Simulation summary

Crystal & Space group & Case & Theory & DOS within ~0.4 eV of E$_{F}$ [states/eV per atom] \\
\hline
Nb3WC4 & Pm-3m & neutral Nb-on-W antisite, 32-atom cell & PBEsol & 0.381 \\